[r²SCAN] Ni2Fe3AlO8 (space group Imma): modulus of rigidity (G) = 78 GPa, elastic modulus = 208 GPa